WK4O5 (P-1) | r2SCAN | mean Bader effective charge Q_B of K 0.84 e | mean Bader effective charge Q_B of W 2.96 e | mean Bader effective charge Q_B of O -1.26 e
GaNi6Y12 (Im-3) | r2SCAN | mean Bader effective charge Q_B of Y 1.24 e | mean Bader effective charge Q_B of Ni -1.84 e | mean Bader effective charge Q_B of Ga -2.44 e